HISS gives the (100) surface of SrZn3 [Pmmn] (6.4 Å film) a WF of 2.06 eV.
r²SCAN gives Mg3Y3PtPd2 [P31m] a lattice parameter a of 7.362 Å and a lattice parameter c of 4.133 Å.